Computed values

## Fe2CoNiB4 (#6), 2/2 superlattice
DFT (LDA) results
calculated electronic band gap: 0.00 eV